Computed values

1. Cu3Sn2Pb (R32), on the lattice of Ir3Sn2Pb: r2SCAN lowest ω_opt(Γ) (< 0 if imaginary) 46.92 cm^-1
2. Mg₄AuSn (#97): PBEsol lowest ω_opt(Γ) (< 0 if imaginary) 67.65 cm^-1
3. Si₃GeC₆ (#8), under biaxial strain of +1.5% in the (100) plane: PET-MAD-S 1.6 (machine-learned potential) lowest ω_opt(Γ) (< 0 if imaginary) 181.2 cm^-1
4. GeIBr₂ (#12), external pressure of 8 GPa: HSE06+D3 lowest ω_opt(Γ) (< 0 if imaginary) 41.40 cm^-1
5. K₃O₄Br (#139): PBEsol lowest ω_opt(Γ) (< 0 if imaginary) 20.26 cm^-1
6. C49 ZrSi₂, +3% uniaxial strain parallel to [100]: PBEsol lowest ω_opt(Γ) (< 0 if imaginary) 146.0 cm^-1
7. SrPt₂Al (#166): PET-MAD-S 1.6 (machine-learned potential) lowest ω_opt(Γ) (< 0 if imaginary) 84.48 cm^-1
8. LaInO₃ (#194): PBEsol lowest ω_opt(Γ) (< 0 if imaginary) 68.63 cm^-1
9. Cs₂AuBr (#166): SevenNet-0 (machine-learned potential) lowest ω_opt(Γ) (< 0 if imaginary) 30.64 cm^-1
10. Sr₂SeS₂ (#12): PET-MAD-S 1.6 (machine-learned potential) lowest ω_opt(Γ) (< 0 if imaginary) -30.26 cm^-1
11. RhCu₂In (#123): LDA lowest ω_opt(Γ) (< 0 if imaginary) 128.7 cm^-1
12. B₂NP (#31): PET-OMAD-S (machine-learned potential) lowest ω_opt(Γ) (< 0 if imaginary) 230.9 cm^-1
13. HfS2 (C2/m): r2SCAN lowest ω_opt(Γ) (< 0 if imaginary) 59.18 cm^-1, average lattice thermal conductivity at room temperature 4.682 W/(m K), isotropic average of the lattice thermal conductivity tensor at room temperature in the absence of isotopic disorder 4.701 W/(m K)
14. Ga₃AlN₂Sb₂ (#156): r2SCAN lowest ω_opt(Γ) (< 0 if imaginary) -30.12 cm^-1
15. Rb4IrO4 (C2/m), on the lattice of Cs4IrO4: MACE-MPA-0 (machine-learned potential) lowest ω_opt(Γ) (< 0 if imaginary) 47.29 cm^-1
16. LaCoCu2 (R3m): HSE06 lowest ω_opt(Γ) (< 0 if imaginary) 72.24 cm^-1